formula; system; theory; remark; result
layered hexagonal AlN alloyed with B and Y (12.5% and 12.5% of the cation sublattice, respectively), flat layers imposed; 0 GPa, Al36B6Y6N48 quasirandom supercell, single configuration; r²SCAN+rVV10; -; "mean qB(Al) 2.51 e; mean qB(Y) 1.98 e; mean qB(B) 2.22 e; mean qB(N) -2.41 e"
a single W adatom on monolayer MoTe2; -; HSE06//r²SCAN+rVV10; "the same calculation in r2SCAN+rVV10 missed its lab check on barriers; the adatom is metastable, as it's lower once it enters or rearranges the surface; it may sink or react before it hops"; Ed (hopping, easiest direction) 0.309 eV
Si dangling bond (backed by three N) with added O near the interface of SiO2 on Si3N4; a-Si3N4 side of interface 1, d = 2.0 Å; HISS; "one site in one model; shallow levels aren't counted; a lower structure may be missing; the defect moves or rebonds away from this site"; "stable charge state at the a-Si3N4 VBM 0.00 e; defect charge state with the Fermi level at the conduction band edge of amorphous Si3N4 -1 e"
m-ZrO2 (-111) slab in vacuum (P21/c, 2 cation layers); each surface carrying 4 added H2O per 44 Å²; r²SCAN+rVV10; "not checked against measurements; some molecules are loosely bound and turn easily; sensitive to the arrangement of H"; "magnitude of the vacuum-level step across the film 0.00 eV; ionisation energy change ΔIE from the bare film (bulk band-edge reference, two-face average) -1.44 eV"
amorphous SiO2 surface bearing 4.1 OH groups per nm²; "reaction O-H* + MoO2Cl2 → O-MoO2Cl* + HCl at a full inhibitor layer of pivalic acid (bound by tBuCOOH + OH* → C5H9O2* + H2O; 2.8 per nm²), 1.45 nm² supercell, gas pressure 10 Pa"; transition-state theory on HSE06-D3(BJ)//r²SCAN+rVV10; "not checked against measurements; one patch of a glass that a learned potential made; the slab has a lower form; with estimated vibrations"; "kB T² d ln k/dT for the reaction from the adsorbed state at 400 °C 0.72 eV; log10 k_fwd (k_fwd in s⁻¹, adsorbed reactant) at 400 °C 7.8; log10 of the reverse rate constant in s⁻¹ at 400 °C 11.3; lg of the reactive collision probability at the surface at 400 °C -4.8"
reduced-density amorphous InGaZnO4 (ρ = 5.53 g cm⁻³); "O atom (of a hydroxyl; neighbours In at 2.09 Å (which has 5 O), In at 2.14 Å (6 O), In at 2.52 Å (7 O); H at 0.996 Å; 1.0 Å from the defect) at interstitial H (charge +1; as a hydroxyl; nearest metals Zn at 2.5 Å, In at 2.6 Å, In at 2.6 Å, In at 2.7 Å and Ga at 2.9 Å)"; HSE06 ΔSCF on r²SCAN geometries; "a learned potential made the glass; without the cell's charged background, about 0.2 eV higher per unit of positive charge"; O 1s BE shift vs. mean O BE of the defect-free film 1.00 eV
CN adsorbed on TiN(100) exposing both N and Ti atoms; -; optB88-vdW//rev-vdW-DF2; the same calculation in rev-vdW-DF2 missed its lab check; formation energy referenced to gas-phase CH4, NH3 and H2 2.10 eV
gas-phase ion-pair formation e⁻ + ZnCl(dmp) → ZnCl⁻ + dmp⁺ (rearranged) + e⁻; dmp: 3-dimethylaminopropyl; B2GP-PLYP-D3(BJ)//ωB97X-D3(BJ); not checked against measurements; thermodynamic energy threshold E_thr at 0 K 6.39 eV
the aqueous oxidation of the Si-Si bond of Si(OH)3-SiH3 (a cluster model of silicon) by H2O2; 4 further explicit waters, etchant at 1 mol/L, an alternative to the lowest path found, multistep oxidation; ωB97M-V/SMD//B3LYP-D4; this method missed its lab check; Gibbs free energy barrier at 25 °C (largest rise from the reactants or any preceding minimum) 99.0 kJ mol⁻¹
amorphous indium-gallium oxide (3:1 In:Ga); "O atom (bonded to 3 In and 1 Ga; 3.04 Å from the defect) at interstitial H (charge +1; as a hydroxyl; nearest metals In at 2.5 Å, In at 2.6 Å, In at 2.8 Å, In at 2.9 Å and In at 2.9 Å)"; LAK on r²SCAN geometries; "such values missed their lab check; a learned potential made the glass"; ¹⁷O quadrupole coupling C_Q (eQV_zz/h) 2.26 MHz
amorphous indium-gallium oxide (2:1 In:Ga); O atom (bonded to 4 In at 2.16 to 2.27 Å), quenched structure 1, no defects; r2SCAN meta-GGA; "such values missed their lab check; a learned potential made the glass"; "¹⁷O quadrupole coupling C_Q (eQV_zz/h) 3.11 MHz; electric-field-gradient (EFG) asymmetry η 0.20"
CH3CH(CH3)NCHCNC(CH2)CH3 adsorption on Ni-terminated δ-Ni2Si(100), axes ordered b < a < c; -; rev-vdW-DF2; -; "shortest interfacial C–Ni bond, adsorbate C to surface Ni 1.86 angstrom; shortest interfacial N–Ni bond, adsorbate N to surface Ni 1.97 angstrom; longest C–C bond in the adsorbed species 1.53 angstrom; longest C-N bond length in the adsorbate 1.50 angstrom"
2H⁺/2e⁻ reduction of [PtCl3(OH)2(H2O)]⁻ to [PtCl3(H2O)]⁻ and 2 H2O in water; -; ωB97M-V/C-PCM//B3LYP-D4 with no outer waters; "the same calculation in ωB97M-V/SMD missed its lab check; a species may have a lower form"; standard potential E° vs. SHE 1.31 V
amorphous Si3N4 with 4.3 NH2 and 4.3 NH per nm²; "reaction N-H* + Ru(C6H6)(chd) → N-Ru(C6H6)(chd·H)* (Ru(C6H6)(chd) = (benzene)(1,3-cyclohexadiene)ruthenium) at a full inhibitor layer of acetylacetone (enol) (bound by Hacac + NH2* → C5H7O2* + NH3; 3.4 per nm²), 1.16 nm² cell, gas at 10 Pa"; transition-state theory on r²SCAN+rVV10; "not checked against measurements; from a constrained structure, not a true saddle; its edge-sharing tetrahedra may be unusually reactive; one patch of a glass that a learned potential made; the final products' energy is unknown; the slab has a lower form; with estimated vibrations"; "log₁₀ of the net reaction rate per surface site (s⁻¹) at 150 °C, side reactions ignored -66.0; log₁₀ of the net reaction rate per surface site (s⁻¹) at 250 °C, side reactions ignored -53.5; log₁₀ of the net reaction rate per surface site (s⁻¹) at 350 °C, side reactions ignored -45.1"
an O vacancy holding one H in amorphous In-Ga-Zn oxide (In:Ga:Zn = 3:2:1); mean over sites; HSE06 hybrid DFT; "a learned potential made the glass; not checked against measurements"; "reaction energy per H for filling the vacancy from H2 gas (negative = favorable), charge state 0 when empty and +1 when filled, Fermi level at the CBM -0.47 eV; reaction energy per H for filling the vacancy from H2 gas (negative = favorable), charge state +2 when empty and +1 when filled, Fermi level at the CBM -0.25 eV"
wurtzite GaN; substitutional Mn on the Ga site, charge 0, spin 2, about C3v symmetry, nucleus: Ga with 4 N at 1.93 to 1.96 Å, 3.19 Å from the atom with the most spin, mean of 6 alike; PBEsol on HSE06 geometries; -; net unpaired spin inside the atomic Voronoi polyhedron 0.015 electrons